DFT results

Within HSE06, Te on C's site in 4H-SiC (P63mc) (4H polytype, quasi-cubic (k) C site, neutral) (remark: from a small supercell, whose images affect the defect strongly) is found to have a distance between Te and its 2 nearest Si neighbours of 2.33 Å, a Te–Si bond-stretching stiffness for each of the 2 Si atoms closest to Te of 15.5 eV/Å², a distance between Te and its 3rd closest Si neighbor of 2.35 Å, a Te–Si bond-stretching force constant k (3rd closest Si atom) of 14.1 eV/Å², a distance between Te and its 4th closest Si neighbour of 2.48 Å and a k_stretch(Te–Si) for the 4th nearest Si of 7.4 eV/Å².